{"formula": "15R-SiC", "observed": "electron mass = 1 m_e (15R)", "xc": "DFT-PBEsol", "CBM effective mass [m_e]": 0.34}